Computed values

amorphous In-Ga-Zn oxide (In:Ga:Zn = 5:1:6), O atom (bonded to 4 In at 2.13 to 2.35 Å), defect-free, quenched sample 2 by r²SCAN (remark: such values missed their lab check; a learned potential made the glass) => NQCC C_Q for ¹⁷O -1.11 MHz, η<sub>Q</sub> 0.79
low-density amorphous structure of InGaZnO<sub>4</sub> at 5.24 grams per cubic centimetre, O atom (bonded to 2 In and 1 Zn; 3.77 Å from the defect) at interstitial H (charge -1; as H on metal; nearest metals In at 1.8 Å, In at 2.8 Å, Ga at 3.0 Å, Zn at 3.2 Å and In at 3.3 Å) by HSE06 on r2SCAN geometries (remark: such values missed their lab check; a learned potential made the glass; usually not the lowest form at this charge; includes a lasting rearrangement of the glass) => NQCC C_Q for ¹⁷O -4.63 MHz
a-Ga-Zn-O (cation ratio Ga:Zn = 5:1), O atom (bonded to 3 Ga at 1.91 to 2.00 Å), defect-free, quenched sample 1 by r2SCAN with semicore states (remark: such values missed their lab check; a learned potential made the glass) => NQCC C_Q for ¹⁷O 3.21 MHz
amorphous phase of In-Ga-Zn-O with 2:1:2 cation stoichiometry, O atom (bonded to 1 In, 2 Ga and 1 Zn; 2.53 Å from the defect) at interstitial H (charge +1; as a hydroxyl; nearest metals Zn at 2.4 Å, In at 2.5 Å, Ga at 2.5 Å, Ga at 2.5 Å and Zn at 2.6 Å) by r²SCAN (remark: such values missed their lab check; a learned potential made the glass) => NQCC C_Q for ¹⁷O -3.74 MHz, η<sub>Q</sub> 0.19
amorphous phase of In-Ga-Zn-O with 2:2:1 cation stoichiometry, O atom (bonded to 3 In and 1 Ga; 2.87 Å from the defect) at interstitial H (charge -1; as a hydroxyl; nearest metals Ga at 2.3 Å, In at 2.7 Å, Ga at 2.9 Å, In at 2.9 Å and Ga at 2.9 Å) by LAK on r2SCAN geometries (remark: such values missed their lab check; a learned potential made the glass; metals trap two of the electrons, and in HSE06 such forms are almost never as stable as charge +1) => NQCC C_Q for ¹⁷O 2.25 MHz
amorphous phase of In-Ga-Zn-O with 4:2:3 cation stoichiometry, O atom (bonded to 3 In; 2.97 Å from the defect) at interstitial H (charge +1; as a hydroxyl; nearest metals Zn at 2.5 Å, In at 2.6 Å, In at 2.9 Å, In at 3.1 Å and Ga at 3.2 Å) by r²SCAN (remark: such values missed their lab check; a learned potential made the glass) => NQCC C_Q for ¹⁷O 6.40 MHz, η<sub>Q</sub> 0.71
amorphous In-Zn oxide (In:Zn = 1:3), O atom (bonded to 2 In and 2 Zn at 2.05 to 2.18 Å), defect-free, quenched sample 1 by HSE06 on r2SCAN geometries (remark: such values missed their lab check; a learned potential made the glass) => NQCC C_Q for ¹⁷O -1.92 MHz
a-Ga<sub>2</sub>O<sub>3</sub>, O atom (bonded to 3 Ga; 3.26 Å from the defect) at interstitial H (charge -1; as H on metal; nearest metals Ga at 1.5 Å, Ga at 3.0 Å, Ga at 3.1 Å, Ga at 3.1 Å and Ga at 3.2 Å) by HSE06 on r2SCAN geometries (remark: such values missed their lab check; a learned potential made the glass; usually not the lowest form at this charge) => NQCC C_Q for ¹⁷O 5.61 MHz
a-In-Zn-O (cation ratio In:Zn = 1:1), O atom (bonded to 4 Zn; 3.99 Å from the defect) at interstitial H (charge -1; as a hydroxyl; nearest metals Zn at 2.4 Å, Zn at 2.6 Å, Zn at 2.7 Å, Zn at 2.7 Å and Zn at 2.9 Å) by HSE06 on r2SCAN geometries (remark: such values missed their lab check; a learned potential made the glass; it may ionize in a larger cell; metals trap two of the electrons, and in HSE06 such forms are almost never as stable as charge +1; includes a lasting rearrangement of the glass) => NQCC C_Q for ¹⁷O 1.09 MHz
a-In-Zn-O (cation ratio In:Zn = 1:5), O atom (bonded to 2 In and 1 Zn; 3.04 Å from the defect) at an O vacancy (charge +2; the missing O was bonded to 3 In and 2 Zn; nearest metals In at 2.5 Å, In at 2.5 Å, Zn at 2.5 Å, In at 2.6 Å and Zn at 2.7 Å) by LAK on r2SCAN geometries (remark: such values missed their lab check; a learned potential made the glass) => NQCC C_Q for ¹⁷O 4.77 MHz
amorphous phase of In-Ga-Zn-O with 4:1:1 cation stoichiometry, O atom (bonded to 2 In and 1 Ga at 1.90 to 2.09 Å), defect-free, quenched sample 3 by r2SCAN with semicore states (remark: such values missed their lab check; a learned potential made the glass) => NQCC C_Q for ¹⁷O 4.77 MHz
amorphous phase of In-Ga-Zn-O with 3:1:1 cation stoichiometry, O atom (bonded to 3 In; 2.85 Å from the defect) at an O vacancy holding one H (charge -1; as H on metal; the missing O was bonded to 3 In; nearest metals In at 1.8 Å, In at 1.9 Å, In at 2.1 Å, Ga at 3.5 Å and In at 3.7 Å) by HSE06 on r2SCAN geometries (remark: such values missed their lab check; a learned potential made the glass; it may ionize in a larger cell; metals trap two of the electrons, and in HSE06 such forms are almost never as stable as charge +1) => NQCC C_Q for ¹⁷O 5.24 MHz